{"compound": "tetragonal YbHfTa2Ge2", "space_group": "P4mm, No. 99", "method": "r2SCAN", "remark": "the magnetic order is undecided", "largest atomic moment [μB]": 0.42, "magnetisation [T]": 0.11, "size of the spin polarisation at Fermi level [%]": 59, "lead of parallel spins over the best other order [meV per magnetic atom]": 1.9}
{"compound": "orthorhombic Cr2IrB2", "space_group": "Cmmm, No. 65", "method": "r2SCAN", "largest atomic moment [μB]": 2.02, "magnetisation [T]": 0.00, "size of the spin polarisation at Fermi level [%]": 0.0, "lead of parallel spins over the best other order [meV per magnetic atom]": -64}
{"compound": "rhombohedral VSiO3", "space_group": "R3c, No. 161", "method": "r2SCAN+U", "largest atomic moment [μB]": 2.20, "magnetisation [T]": 0.00, "lead of parallel spins over the best other order [meV per magnetic atom]": -12}
{"compound": "tetragonal VWPt2", "space_group": "P4/mmm, No. 123", "method": "r2SCAN", "largest atomic moment [μB]": 0.96, "magnetisation [T]": 0.12, "size of the spin polarisation at Fermi level [%]": 4, "lead of parallel spins over the best other order [meV per magnetic atom]": 4.3}
{"compound": "Eu2ScP2Cl", "space_group": "P-3m1", "method": "r2SCAN", "largest atomic moment [μB]": 6.75, "magnetisation [T]": 1.14, "size of the spin polarisation at Fermi level [%]": 82, "lead of parallel spins over the best other order [meV per magnetic atom]": 4}
{"compound": "Gd2Ir6Be11", "space_group": "R-3m", "method": "r2SCAN", "largest atomic moment [μB]": 7.00, "magnetisation [T]": 0.71, "size of the spin polarisation at Fermi level [%]": 20, "lead of parallel spins over the best other order [meV per magnetic atom]": 3}
{"compound": "Li4NiFe3O8", "space_group": "P2/m", "method": "r2SCAN", "largest atomic moment [μB]": 3.85, "magnetisation [T]": 0.00}
{"compound": "orthorhombic LiOsWO6", "space_group": "Pbcn, No. 60", "method": "HSE06+D3", "largest atomic moment [μB]": 1.25, "magnetisation [T]": 0.00}
{"compound": "Ca2CuO3", "space_group": "Cmcm", "method": "r2SCAN", "largest atomic moment [μB]": 0.52, "magnetisation [T]": 0.00, "lead of parallel spins over the best other order [meV per magnetic atom]": -112, "measured": "Ca2CuO3 (Immm): ordered moment = 0.1 μB (for Cu, approximate value)"}
{"compound": "YCl", "space_group": "R-3m", "method": "PBE", "largest atomic moment [μB]": 0.25, "magnetisation [T]": 0.15, "size of the spin polarisation at Fermi level [%]": 78, "lead of parallel spins over the best other order [meV per magnetic atom]": 0.0}
{"compound": "tetragonal K2CrCl6", "space_group": "I4/mmm, No. 139", "method": "r2SCAN+U", "remark": "the magnetic order is undecided", "largest atomic moment [μB]": 2.12, "magnetisation [T]": 0.00, "size of the spin polarisation at Fermi level [%]": 0.0, "lead of parallel spins over the best other order [meV per magnetic atom]": -2}
{"compound": "tetragonal Na2AcCmTe4", "space_group": "I-4m2, No. 119", "method": "r2SCAN", "largest atomic moment [μB]": 6.86, "magnetisation [T]": 0.00, "lead of parallel spins over the best other order [meV per magnetic atom]": -4}